DFT results

crystal  space group  system  method  remark  result
NbScN2Br2  -  carbon replacing nitrogen (site 2 of 2) in a sheet, x_C = 25%  PBEsol  doubtful: the moment doesn't fit the electron count, so bands are partly filled on this k-mesh  net spin moment of the cell 0.520 μB; largest spin moment on one atom 0.152 μB
Ag2ReCl6  R-3, no. 148  cadmium replacing silver, x_Cd = 25%  LDA  -  net spin moment of the cell 5 μB; largest spin moment on one atom 1.777 μB
CaCH2O3Cl  C2/m  neutral Cl vacancy, 32-atom cell  r2SCAN  -  net spin moment of the cell 1 μB; largest spin moment on one atom 0.118 μB
La3Cs3Si2I4  Cc, no. 9  calcium replacing lanthanum (site 1 of 3), 1 of 6 replaced  PBE  -  net spin moment of the cell 1 μB; largest spin moment on one atom 0.151 μB
InKTe2  I4/mcm, no. 140  lead replacing indium, 1 of 8 replaced  HSE06  doubtful  net spin moment of the cell 1 μB
GeSi5N8  I-4  neutral N vacancy (next to 1 Ge and 2 Si), 28-atom cell  PBE  -  net spin moment of the cell 1 μB; largest spin moment on one atom 0.164 μB
GaInCu2S4  I-4, no. 82  manganese replacing copper (site 1 of 2), 1 of 8 replaced  PBE  doubtful: the moment doesn't fit the electron count, so bands are partly filled on this k-mesh  net spin moment of the cell 4.232 μB; largest spin moment on one atom 3.771 μB
Zn2CdS3  P3m1, no. 156  copper replacing cadmium, 1 of 4 replaced  WC  doubtful: the moment doesn't fit the electron count, so bands are partly filled on this k-mesh  net spin moment of the cell 0.556 μB; largest spin moment on one atom 0.180 μB